Relaxed structures from a DFT study of an adlayer of hfac on Al/Cu-terminated η2-CuAl(001) (axes b < c < a)

They can include metastable forms and reference structures, such as a clean host or a free molecule. Learned potentials proposed many of the starting structures, and made any amorphous part.

A slab (Al72C10Cu66F12H2O4), relaxed in rev-vdW-DF2 with the first 96 atoms held:
166
Lattice="12.7364 0 0 -3.9308 11.6078 0 0 0 32.5" pbc="T T F"
Al 2.988 1.012 6
Al 9.356 1.012 6
Cu 0.957 2.48 6.026
Cu 7.325 2.48 6.026
Al 1.677 4.881 6
Al 8.045 4.881 6
Cu -0.354 6.35 6.026
Cu 6.015 6.35 6.026
Al 0.367 8.75 6
Al 6.735 8.75 6
Cu -1.664 10.219 6.026
Cu 4.704 10.219 6.026
Al 0.236 0.08 6.053
Al 6.604 0.08 6.053
Al -1.074 3.949 6.053
Al 5.294 3.949 6.053
Al -2.385 7.819 6.053
Al 3.984 7.819 6.053
Cu 3.058 3.192 7.314
Cu 9.426 3.192 7.314
Cu 1.748 7.061 7.314
Cu 8.116 7.061 7.314
Cu 0.438 10.931 7.314
Cu 6.806 10.931 7.314
Cu 5.284 1.789 7.399
Cu 11.652 1.789 7.399
Cu 3.973 5.659 7.399
Cu 10.341 5.659 7.399
Cu 2.663 9.528 7.399
Cu 9.031 9.528 7.399
Al 0.909 2.464 8.638
Al 7.277 2.464 8.638
Al -0.401 6.334 8.638
Al 5.967 6.334 8.638
Al -1.711 10.203 8.638
Al 4.657 10.203 8.638
Al 3.487 1.181 8.86
Al 9.855 1.181 8.86
Al 2.177 5.05 8.86
Al 8.545 5.05 8.86
Al 0.866 8.919 8.86
Al 7.235 8.919 8.86
Al 4.754 3.767 9.083
Al 11.123 3.767 9.083
Al 3.444 7.636 9.083
Al 9.812 7.636 9.083
Al 2.134 11.505 9.083
Al 8.502 11.505 9.083
Cu 1.69 0.572 10.321
Cu 8.059 0.572 10.321
Cu 0.38 4.442 10.321
Cu 6.748 4.442 10.321
Cu -0.93 8.311 10.321
Cu 5.438 8.311 10.321
Cu 2.605 3.039 10.406
Cu 8.974 3.039 10.406
Cu 1.295 6.908 10.406
Cu 7.663 6.908 10.406
Cu -0.015 10.777 10.406
Cu 6.353 10.777 10.406
Al 3.986 1.35 11.72
Al 10.354 1.35 11.72
Al 0.37 2.282 11.668
Al 6.738 2.282 11.668
Cu 4.707 3.75 11.694
Cu 11.075 3.75 11.694
Al 2.676 5.219 11.72
Al 9.044 5.219 11.72
Al -0.941 6.151 11.668
Al 5.427 6.151 11.668
Cu 3.397 7.62 11.694
Cu 9.765 7.62 11.694
Al 1.366 9.088 11.72
Al 7.734 9.088 11.72
Al -2.251 10.02 11.668
Al 4.117 10.02 11.668
Cu 2.086 11.489 11.694
Cu 8.455 11.489 11.694
Cu 1.75 0.593 12.982
Cu 8.119 0.593 12.982
Cu 0.44 4.462 12.982
Cu 6.808 4.462 12.982
Cu -0.87 8.331 12.982
Cu 5.498 8.331 12.982
Cu 2.666 3.059 13.067
Cu 9.034 3.059 13.067
Cu 1.355 6.928 13.067
Cu 7.723 6.928 13.067
Cu 0.045 10.798 13.067
Cu 6.413 10.798 13.067
Al 4.659 3.734 14.305
Al 11.028 3.734 14.305
Al 3.349 7.604 14.305
Al 9.717 7.604 14.305
Al 2.039 11.473 14.305
Al 8.407 11.473 14.305
Al 7.2 2.441 14.534
Al -0.462 6.308 14.532
Al 0.898 2.447 14.61
Al 5.95 6.31 14.592
Al -1.703 10.224 14.61
Al 4.634 10.201 14.6
Al 3.47 1.176 14.711
Al 9.805 1.185 14.739
Al 8.517 5.005 14.738
Al 2.135 5.068 14.715
Al 0.861 8.887 14.721
Al 7.21 8.911 14.69
Cu 11.786 1.87 16.042
Cu 9.197 9.594 15.986
Cu 7.629 0.394 16.138
Cu 5.452 1.812 16.075
Cu -0.063 4.285 16.106
Cu 4.119 5.735 16.05
Cu 10.508 5.697 16.073
Cu -1.351 8.171 16.075
Cu 5.018 8.169 16.086
Cu 2.833 9.588 16.094
Cu 1.227 0.416 16.166
Cu 6.265 4.302 16.186
Cu 7.132 8.915 17.141
Cu 3.322 1.085 17.171
Cu 9.736 1.099 17.228
Al 3.968 3.481 17.165
Cu 2.026 5.009 17.184
Cu 8.373 5.051 17.205
Al 9.092 7.41 17.185
Cu 0.748 8.881 17.195
Al 7.772 2.621 17.262
Al 0.057 6.496 17.283
Al 7.852 11.301 17.323
Al 2.822 7.427 17.435
Al 10.508 3.588 17.474
Al 6.322 6.518 17.523
Al 1.483 11.294 17.528
Al 1.235 2.588 17.558
Al -1.349 10.283 17.566
Al 5.04 10.287 17.577
F -2.089 9.657 18.96
F 5.91 0.01 19.108
O 0.455 2.509 19.134
O 10.63 3.785 19.238
O 5.616 6.657 19.176
O 4.834 9.718 19.228
F 4.54 4.218 19.511
C 4.388 6.631 19.614
C -0.164 1.534 19.816
C 3.516 7.7 19.8
C 3.846 9.123 19.916
F 1.896 0.434 20.13
C 10.423 2.779 20.089
F 8.034 3.005 20.126
C 0.575 0.458 20.238
C 3.98 5.277 20.208
C 11.218 1.697 20.304
F 2.651 5.066 20.257
H 2.586 7.425 20.306
C 9.164 2.966 20.921
C 3.191 9.845 20.864
H 10.871 0.954 21.02
F 8.927 11.098 21.02
F 3.524 11.068 21.205
F 4.465 5.178 21.461
F 9.193 4.146 21.579
F 2.201 9.374 21.614
F 8.964 1.987 21.822

A slab (Al72C10Cu66F12H2O4), relaxed in rev-vdW-DF2 with the first 96 atoms held:
166
Lattice="12.7364 0 0 -3.9308 11.6078 0 0 0 32.5" pbc="T T F"
Al 2.988 1.012 6
Al 9.356 1.012 6
Cu 0.957 2.48 6.026
Cu 7.325 2.48 6.026
Al 1.677 4.881 6
Al 8.045 4.881 6
Cu -0.354 6.35 6.026
Cu 6.015 6.35 6.026
Al 0.367 8.75 6
Al 6.735 8.75 6
Cu -1.664 10.219 6.026
Cu 4.704 10.219 6.026
Al 0.236 0.08 6.053
Al 6.604 0.08 6.053
Al -1.074 3.949 6.053
Al 5.294 3.949 6.053
Al -2.385 7.819 6.053
Al 3.984 7.819 6.053
Cu 3.058 3.192 7.314
Cu 9.426 3.192 7.314
Cu 1.748 7.061 7.314
Cu 8.116 7.061 7.314
Cu 0.438 10.931 7.314
Cu 6.806 10.931 7.314
Cu 5.284 1.789 7.399
Cu 11.652 1.789 7.399
Cu 3.973 5.659 7.399
Cu 10.341 5.659 7.399
Cu 2.663 9.528 7.399
Cu 9.031 9.528 7.399
Al 0.909 2.464 8.638
Al 7.277 2.464 8.638
Al -0.401 6.334 8.638
Al 5.967 6.334 8.638
Al -1.711 10.203 8.638
Al 4.657 10.203 8.638
Al 3.487 1.181 8.86
Al 9.855 1.181 8.86
Al 2.177 5.05 8.86
Al 8.545 5.05 8.86
Al 0.866 8.919 8.86
Al 7.235 8.919 8.86
Al 4.754 3.767 9.083
Al 11.123 3.767 9.083
Al 3.444 7.636 9.083
Al 9.812 7.636 9.083
Al 2.134 11.505 9.083
Al 8.502 11.505 9.083
Cu 1.69 0.572 10.321
Cu 8.059 0.572 10.321
Cu 0.38 4.442 10.321
Cu 6.748 4.442 10.321
Cu -0.93 8.311 10.321
Cu 5.438 8.311 10.321
Cu 2.605 3.039 10.406
Cu 8.974 3.039 10.406
Cu 1.295 6.908 10.406
Cu 7.663 6.908 10.406
Cu -0.015 10.777 10.406
Cu 6.353 10.777 10.406
Al 3.986 1.35 11.72
Al 10.354 1.35 11.72
Al 0.37 2.282 11.668
Al 6.738 2.282 11.668
Cu 4.707 3.75 11.694
Cu 11.075 3.75 11.694
Al 2.676 5.219 11.72
Al 9.044 5.219 11.72
Al -0.941 6.151 11.668
Al 5.427 6.151 11.668
Cu 3.397 7.62 11.694
Cu 9.765 7.62 11.694
Al 1.366 9.088 11.72
Al 7.734 9.088 11.72
Al -2.251 10.02 11.668
Al 4.117 10.02 11.668
Cu 2.086 11.489 11.694
Cu 8.455 11.489 11.694
Cu 1.75 0.593 12.982
Cu 8.119 0.593 12.982
Cu 0.44 4.462 12.982
Cu 6.808 4.462 12.982
Cu -0.87 8.331 12.982
Cu 5.498 8.331 12.982
Cu 2.666 3.059 13.067
Cu 9.034 3.059 13.067
Cu 1.355 6.928 13.067
Cu 7.723 6.928 13.067
Cu 0.045 10.798 13.067
Cu 6.413 10.798 13.067
Al 4.659 3.734 14.305
Al 11.028 3.734 14.305
Al 3.349 7.604 14.305
Al 9.717 7.604 14.305
Al 2.039 11.473 14.305
Al 8.407 11.473 14.305
Al 0.849 2.446 14.531
Al 5.901 6.317 14.547
Al 7.256 2.461 14.602
Al -0.419 6.318 14.591
Al -1.727 10.201 14.608
Al 4.651 10.188 14.583
Al 3.452 1.192 14.738
Al 9.855 1.177 14.67
Al 2.147 5.006 14.738
Al 8.494 5.063 14.726
Al 0.861 8.916 14.663
Al 7.212 8.88 14.746
Cu 10.481 5.739 16.047
Cu 2.837 9.608 16.03
Cu 1.266 0.393 16.131
Cu 7.623 0.419 16.075
Cu 5.444 1.849 16.092
Cu 11.848 1.825 16.05
Cu 6.301 4.267 16.136
Cu 4.132 5.692 16.071
Cu -1.373 8.165 16.081
Cu 9.191 9.589 16.097
Cu -0.097 4.309 16.169
Cu 4.982 8.18 16.165
Cu 9.745 1.114 17.088
Cu 0.736 8.912 17.083
Cu 3.373 1.081 17.222
Al 10.358 3.496 17.151
Cu 2.002 5.034 17.211
Cu 8.392 4.986 17.203
Al 2.696 7.398 17.189
Cu 7.096 8.9 17.234
Al 1.409 2.617 17.263
Al 6.436 6.495 17.288
Al 9.175 7.425 17.43
Al 1.495 11.278 17.425
Al 7.653 2.536 17.549
Al 4.125 3.562 17.504
Al -0.045 6.519 17.509
Al 5.058 10.375 17.515
Al 7.874 11.31 17.522
Al -1.321 10.288 17.573
F 12.274 0.04 19.109
F 4.531 3.847 19.117
O 7.475 1.949 19.197
O -0.751 6.662 19.164
O -1.529 9.723 19.227
O 4.318 10.494 19.156
F 3.216 8.055 19.43
F 10.913 4.224 19.515
C -1.977 6.638 19.609
C 3.087 10.475 19.59
C 9.889 7.706 19.8
C 2.222 11.545 19.788
C 6.489 1.359 19.895
C -2.518 9.13 19.915
C 10.352 5.285 20.207
F 1.346 8.912 20.226
C 2.669 9.118 20.164
F 9.024 5.074 20.262
H 8.961 7.43 20.309
H 1.286 11.273 20.286
C 5.84 2.09 20.839
C -3.175 9.853 20.859
F 6.174 3.319 21.163
F -2.842 11.077 21.201
F 3.179 8.974 21.402
F 10.84 5.191 21.461
F 4.856 1.629 21.603
F 8.57 9.385 21.611

A slab (Al72C10Cu66F12H2O4), relaxed in rev-vdW-DF2 with the first 96 atoms held:
166
Lattice="12.7364 0 0 -3.9308 11.6078 0 0 0 32.5" pbc="T T F"
Al 2.988 1.012 6
Al 9.356 1.012 6
Cu 0.957 2.48 6.026
Cu 7.325 2.48 6.026
Al 1.677 4.881 6
Al 8.045 4.881 6
Cu -0.354 6.35 6.026
Cu 6.015 6.35 6.026
Al 0.367 8.75 6
Al 6.735 8.75 6
Cu -1.664 10.219 6.026
Cu 4.704 10.219 6.026
Al 0.236 0.08 6.053
Al 6.604 0.08 6.053
Al -1.074 3.949 6.053
Al 5.294 3.949 6.053
Al -2.385 7.819 6.053
Al 3.984 7.819 6.053
Cu 3.058 3.192 7.314
Cu 9.426 3.192 7.314
Cu 1.748 7.061 7.314
Cu 8.116 7.061 7.314
Cu 0.438 10.931 7.314
Cu 6.806 10.931 7.314
Cu 5.284 1.789 7.399
Cu 11.652 1.789 7.399
Cu 3.973 5.659 7.399
Cu 10.341 5.659 7.399
Cu 2.663 9.528 7.399
Cu 9.031 9.528 7.399
Al 0.909 2.464 8.638
Al 7.277 2.464 8.638
Al -0.401 6.334 8.638
Al 5.967 6.334 8.638
Al -1.711 10.203 8.638
Al 4.657 10.203 8.638
Al 3.487 1.181 8.86
Al 9.855 1.181 8.86
Al 2.177 5.05 8.86
Al 8.545 5.05 8.86
Al 0.866 8.919 8.86
Al 7.235 8.919 8.86
Al 4.754 3.767 9.083
Al 11.123 3.767 9.083
Al 3.444 7.636 9.083
Al 9.812 7.636 9.083
Al 2.134 11.505 9.083
Al 8.502 11.505 9.083
Cu 1.69 0.572 10.321
Cu 8.059 0.572 10.321
Cu 0.38 4.442 10.321
Cu 6.748 4.442 10.321
Cu -0.93 8.311 10.321
Cu 5.438 8.311 10.321
Cu 2.605 3.039 10.406
Cu 8.974 3.039 10.406
Cu 1.295 6.908 10.406
Cu 7.663 6.908 10.406
Cu -0.015 10.777 10.406
Cu 6.353 10.777 10.406
Al 3.986 1.35 11.72
Al 10.354 1.35 11.72
Al 0.37 2.282 11.668
Al 6.738 2.282 11.668
Cu 4.707 3.75 11.694
Cu 11.075 3.75 11.694
Al 2.676 5.219 11.72
Al 9.044 5.219 11.72
Al -0.941 6.151 11.668
Al 5.427 6.151 11.668
Cu 3.397 7.62 11.694
Cu 9.765 7.62 11.694
Al 1.366 9.088 11.72
Al 7.734 9.088 11.72
Al -2.251 10.02 11.668
Al 4.117 10.02 11.668
Cu 2.086 11.489 11.694
Cu 8.455 11.489 11.694
Cu 1.75 0.593 12.982
Cu 8.119 0.593 12.982
Cu 0.44 4.462 12.982
Cu 6.808 4.462 12.982
Cu -0.87 8.331 12.982
Cu 5.498 8.331 12.982
Cu 2.666 3.059 13.067
Cu 9.034 3.059 13.067
Cu 1.355 6.928 13.067
Cu 7.723 6.928 13.067
Cu 0.045 10.798 13.067
Cu 6.413 10.798 13.067
Al 4.659 3.734 14.305
Al 11.028 3.734 14.305
Al 3.349 7.604 14.305
Al 9.717 7.604 14.305
Al 2.039 11.473 14.305
Al 8.407 11.473 14.305
Al 5.912 6.323 14.54
Al -1.774 10.181 14.547
Al 0.904 2.46 14.599
Al 7.262 2.452 14.603
Al -0.426 6.338 14.587
Al 4.638 10.189 14.591
Al 3.47 1.143 14.741
Al 9.856 1.177 14.685
Al 2.173 5.046 14.671
Al 8.505 5.053 14.715
Al 0.813 8.934 14.731
Al 7.202 8.888 14.736
Cu 4.16 5.697 16.046
Cu 10.503 5.685 16.042
Cu 7.637 0.424 16.085
Cu 1.249 0.451 16.128
Cu 5.447 1.846 16.097
Cu 11.849 1.845 16.076
Cu -0.062 4.295 16.079
Cu 6.311 4.253 16.117
Cu 2.801 9.614 16.05
Cu 9.177 9.604 16.07
Cu -1.391 8.138 16.166
Cu 4.957 8.184 16.171
Cu 9.772 1.136 17.119
Cu 2.055 4.998 17.092
Cu 3.34 1.185 17.229
Cu 8.408 4.931 17.183
Al 2.677 7.377 17.151
Al 9.066 7.372 17.166
Cu 0.707 8.875 17.209
Cu 7.064 8.879 17.21
Al 6.399 6.456 17.294
Al -1.248 10.39 17.287
Al 10.477 3.532 17.418
Al 1.496 11.306 17.436
Al 4.117 3.579 17.521
Al -0.015 6.422 17.506
Al 5.052 10.389 17.524
Al 7.878 11.278 17.519
Al 7.693 2.533 17.556
Al 1.277 2.641 17.574
F 4.625 3.935 19.092
F 8.453 11.323 19.106
O 7.49 1.985 19.217
O 0.728 2.962 19.211
O -0.495 5.885 19.16
O 4.302 10.517 19.163
F 9.875 7.154 19.437
F 3.213 8.096 19.543
C -1.489 5.155 19.595
C 3.077 10.511 19.608
C 11.201 3.78 19.79
C 2.215 11.589 19.788
C 6.492 1.402 19.903
C -0.413 2.845 19.905
C 10.097 5.983 20.173
C 2.657 9.167 20.218
H 10.288 3.434 20.284
F 8.921 5.341 20.251
F 1.325 8.966 20.265
H 1.285 11.326 20.3
C 5.84 2.135 20.842
C -0.501 1.88 20.859
F 0.501 1.105 21.207
F 6.187 3.358 21.179
F 10.425 6.413 21.406
F 3.132 9.084 21.477
F 4.842 1.682 21.593
F 11.163 1.666 21.614

A slab (Al72C10Cu66F12H2O4), relaxed in rev-vdW-DF2 with the first 96 atoms held:
166
Lattice="12.7364 0 0 -3.9308 11.6078 0 0 0 32.5" pbc="T T F"
Al 2.988 1.012 6
Al 9.356 1.012 6
Cu 0.957 2.48 6.026
Cu 7.325 2.48 6.026
Al 1.677 4.881 6
Al 8.045 4.881 6
Cu -0.354 6.35 6.026
Cu 6.015 6.35 6.026
Al 0.367 8.75 6
Al 6.735 8.75 6
Cu -1.664 10.219 6.026
Cu 4.704 10.219 6.026
Al 0.236 0.08 6.053
Al 6.604 0.08 6.053
Al -1.074 3.949 6.053
Al 5.294 3.949 6.053
Al -2.385 7.819 6.053
Al 3.984 7.819 6.053
Cu 3.058 3.192 7.314
Cu 9.426 3.192 7.314
Cu 1.748 7.061 7.314
Cu 8.116 7.061 7.314
Cu 0.438 10.931 7.314
Cu 6.806 10.931 7.314
Cu 5.284 1.789 7.399
Cu 11.652 1.789 7.399
Cu 3.973 5.659 7.399
Cu 10.341 5.659 7.399
Cu 2.663 9.528 7.399
Cu 9.031 9.528 7.399
Al 0.909 2.464 8.638
Al 7.277 2.464 8.638
Al -0.401 6.334 8.638
Al 5.967 6.334 8.638
Al -1.711 10.203 8.638
Al 4.657 10.203 8.638
Al 3.487 1.181 8.86
Al 9.855 1.181 8.86
Al 2.177 5.05 8.86
Al 8.545 5.05 8.86
Al 0.866 8.919 8.86
Al 7.235 8.919 8.86
Al 4.754 3.767 9.083
Al 11.123 3.767 9.083
Al 3.444 7.636 9.083
Al 9.812 7.636 9.083
Al 2.134 11.505 9.083
Al 8.502 11.505 9.083
Cu 1.69 0.572 10.321
Cu 8.059 0.572 10.321
Cu 0.38 4.442 10.321
Cu 6.748 4.442 10.321
Cu -0.93 8.311 10.321
Cu 5.438 8.311 10.321
Cu 2.605 3.039 10.406
Cu 8.974 3.039 10.406
Cu 1.295 6.908 10.406
Cu 7.663 6.908 10.406
Cu -0.015 10.777 10.406
Cu 6.353 10.777 10.406
Al 3.986 1.35 11.72
Al 10.354 1.35 11.72
Al 0.37 2.282 11.668
Al 6.738 2.282 11.668
Cu 4.707 3.75 11.694
Cu 11.075 3.75 11.694
Al 2.676 5.219 11.72
Al 9.044 5.219 11.72
Al -0.941 6.151 11.668
Al 5.427 6.151 11.668
Cu 3.397 7.62 11.694
Cu 9.765 7.62 11.694
Al 1.366 9.088 11.72
Al 7.734 9.088 11.72
Al -2.251 10.02 11.668
Al 4.117 10.02 11.668
Cu 2.086 11.489 11.694
Cu 8.455 11.489 11.694
Cu 1.75 0.593 12.982
Cu 8.119 0.593 12.982
Cu 0.44 4.462 12.982
Cu 6.808 4.462 12.982
Cu -0.87 8.331 12.982
Cu 5.498 8.331 12.982
Cu 2.666 3.059 13.067
Cu 9.034 3.059 13.067
Cu 1.355 6.928 13.067
Cu 7.723 6.928 13.067
Cu 0.045 10.798 13.067
Cu 6.413 10.798 13.067
Al 4.659 3.734 14.305
Al 11.028 3.734 14.305
Al 3.349 7.604 14.305
Al 9.717 7.604 14.305
Al 2.039 11.473 14.305
Al 8.407 11.473 14.305
Al -0.458 6.307 14.532
Al 4.595 10.179 14.547
Al 0.89 2.473 14.596
Al 7.267 2.453 14.583
Al 5.944 6.333 14.603
Al -1.733 10.197 14.601
Al 9.825 1.135 14.729
Al 3.48 1.179 14.665
Al 2.135 5.063 14.747
Al 8.542 5.053 14.67
Al 0.843 8.879 14.73
Al 7.195 8.93 14.742
Cu 11.811 1.813 16.049
Cu 5.452 1.879 16.033
Cu 10.521 5.74 16.047
Cu 1.246 0.433 16.08
Cu 6.308 4.301 16.079
Cu 4.13 5.722 16.094
Cu 5.009 8.133 16.138
Cu -1.386 8.188 16.118
Cu 2.826 9.56 16.069
Cu 9.193 9.58 16.092
Cu 7.588 0.429 16.165
Cu -0.064 4.259 16.175
Cu 3.35 1.194 17.087
Cu 8.422 5.02 17.089
Cu 9.7 1.125 17.206
Al 10.365 3.512 17.159
Cu 2.054 4.967 17.234
Cu 7.119 8.832 17.228
Cu 0.69 8.914 17.201
Al 1.369 11.271 17.176
Al 0.088 6.507 17.265
Al 5.135 10.338 17.288
Al 4.115 3.555 17.438
Al 7.866 11.279 17.427
Al 1.309 2.563 17.532
Al 7.644 2.635 17.5
Al 2.815 7.438 17.503
Al 9.194 7.397 17.517
Al -1.374 10.389 17.549
Al 6.374 6.423 17.567
F 9.804 7.426 19.091
F 3.22 7.729 19.115
O 0.82 2.004 19.18
O 6.947 2.778 19.157
O 6.145 5.842 19.209
O -1.875 10.702 19.202
F 5.834 0.336 19.442
F 11.216 3.278 19.525
C -0.17 1.272 19.616
C 5.717 2.755 19.6
C 4.847 3.821 19.801
C 8.595 11.501 19.797
C 5.167 5.246 19.906
C -3.013 10.571 19.901
C 5.305 1.4 20.18
C 11.421 2.094 20.216
F 3.982 1.205 20.264
F 10.238 1.453 20.271
H 3.919 3.541 20.307
H 7.691 11.152 20.304
C 4.508 5.97 20.849
C -3.089 9.6 20.849
F 4.83 7.199 21.18
F -2.08 8.831 21.186
F 5.833 1.258 21.412
F 11.75 2.467 21.47
F 3.524 5.497 21.608
F 8.58 9.374 21.608

A slab (Al72C10Cu66F12H2O4), relaxed in rev-vdW-DF2 with the first 96 atoms held:
166
Lattice="12.7364 0 0 -3.9308 11.6078 0 0 0 32.5" pbc="T T F"
Al 2.988 1.012 6
Al 9.356 1.012 6
Cu 0.957 2.48 6.026
Cu 7.325 2.48 6.026
Al 1.677 4.881 6
Al 8.045 4.881 6
Cu -0.354 6.35 6.026
Cu 6.015 6.35 6.026
Al 0.367 8.75 6
Al 6.735 8.75 6
Cu -1.664 10.219 6.026
Cu 4.704 10.219 6.026
Al 0.236 0.08 6.053
Al 6.604 0.08 6.053
Al -1.074 3.949 6.053
Al 5.294 3.949 6.053
Al -2.385 7.819 6.053
Al 3.984 7.819 6.053
Cu 3.058 3.192 7.314
Cu 9.426 3.192 7.314
Cu 1.748 7.061 7.314
Cu 8.116 7.061 7.314
Cu 0.438 10.931 7.314
Cu 6.806 10.931 7.314
Cu 5.284 1.789 7.399
Cu 11.652 1.789 7.399
Cu 3.973 5.659 7.399
Cu 10.341 5.659 7.399
Cu 2.663 9.528 7.399
Cu 9.031 9.528 7.399
Al 0.909 2.464 8.638
Al 7.277 2.464 8.638
Al -0.401 6.334 8.638
Al 5.967 6.334 8.638
Al -1.711 10.203 8.638
Al 4.657 10.203 8.638
Al 3.487 1.181 8.86
Al 9.855 1.181 8.86
Al 2.177 5.05 8.86
Al 8.545 5.05 8.86
Al 0.866 8.919 8.86
Al 7.235 8.919 8.86
Al 4.754 3.767 9.083
Al 11.123 3.767 9.083
Al 3.444 7.636 9.083
Al 9.812 7.636 9.083
Al 2.134 11.505 9.083
Al 8.502 11.505 9.083
Cu 1.69 0.572 10.321
Cu 8.059 0.572 10.321
Cu 0.38 4.442 10.321
Cu 6.748 4.442 10.321
Cu -0.93 8.311 10.321
Cu 5.438 8.311 10.321
Cu 2.605 3.039 10.406
Cu 8.974 3.039 10.406
Cu 1.295 6.908 10.406
Cu 7.663 6.908 10.406
Cu -0.015 10.777 10.406
Cu 6.353 10.777 10.406
Al 3.986 1.35 11.72
Al 10.354 1.35 11.72
Al 0.37 2.282 11.668
Al 6.738 2.282 11.668
Cu 4.707 3.75 11.694
Cu 11.075 3.75 11.694
Al 2.676 5.219 11.72
Al 9.044 5.219 11.72
Al -0.941 6.151 11.668
Al 5.427 6.151 11.668
Cu 3.397 7.62 11.694
Cu 9.765 7.62 11.694
Al 1.366 9.088 11.72
Al 7.734 9.088 11.72
Al -2.251 10.02 11.668
Al 4.117 10.02 11.668
Cu 2.086 11.489 11.694
Cu 8.455 11.489 11.694
Cu 1.75 0.593 12.982
Cu 8.119 0.593 12.982
Cu 0.44 4.462 12.982
Cu 6.808 4.462 12.982
Cu -0.87 8.331 12.982
Cu 5.498 8.331 12.982
Cu 2.666 3.059 13.067
Cu 9.034 3.059 13.067
Cu 1.355 6.928 13.067
Cu 7.723 6.928 13.067
Cu 0.045 10.798 13.067
Cu 6.413 10.798 13.067
Al 4.659 3.734 14.305
Al 11.028 3.734 14.305
Al 3.349 7.604 14.305
Al 9.717 7.604 14.305
Al 2.039 11.473 14.305
Al 8.407 11.473 14.305
Al 5.907 6.315 14.531
Al -1.777 10.187 14.547
Al 0.903 2.45 14.584
Al 7.261 2.462 14.607
Al -0.423 6.33 14.602
Al 4.639 10.187 14.591
Al 3.465 1.141 14.746
Al 9.85 1.178 14.663
Al 2.177 5.047 14.671
Al 8.51 5.061 14.738
Al 0.816 8.932 14.726
Al 7.205 8.876 14.737
Cu 11.825 1.87 16.03
Cu 2.802 9.608 16.048
Cu 7.615 0.426 16.081
Cu 5.443 1.851 16.097
Cu -0.055 4.289 16.075
Cu 6.325 4.262 16.13
Cu 4.17 5.694 16.051
Cu 10.502 5.719 16.092
Cu -1.377 8.137 16.136
Cu 9.19 9.562 16.071
Cu 1.234 0.442 16.165
Cu 4.961 8.178 16.168
Cu 9.725 1.174 17.082
Cu 2.067 4.982 17.089
Cu 3.348 1.162 17.235
Cu 8.431 4.952 17.222
Al 2.679 7.365 17.15
Cu 0.713 8.856 17.203
Cu 7.06 8.904 17.21
Al 7.754 11.267 17.189
Al 6.466 6.487 17.263
Al -1.242 10.365 17.287
Al 10.483 3.541 17.426
Al 1.496 11.295 17.432
Al 1.309 2.637 17.517
Al 4.127 3.572 17.523
Al -0.025 6.406 17.549
Al 9.183 7.432 17.503
Al 5.013 10.389 17.509
Al 7.667 2.551 17.572
F 4.601 3.907 19.109
F 9.589 7.718 19.116
O 7.46 1.986 19.226
O 0.566 2.757 19.157
O -0.206 5.822 19.198
O 4.308 10.53 19.164
F 12.201 0.319 19.434
F 3.233 8.094 19.517
C -0.665 2.739 19.589
C 3.081 10.508 19.609
C 11.207 3.81 19.786
C 2.211 11.576 19.798
C 6.472 1.392 19.915
C -1.192 5.232 19.894
F 10.328 1.179 20.218
C 11.651 1.383 20.163
C 2.673 9.156 20.208
H 10.271 3.538 20.283
F 1.345 8.946 20.262
H 1.283 11.3 20.307
C -1.844 5.962 20.838
C 5.817 2.113 20.862
F 6.149 3.337 21.205
F -1.51 7.19 21.165
F 12.154 1.241 21.404
F 3.16 9.063 21.462
F 4.827 1.642 21.614
F 9.907 5.5 21.598
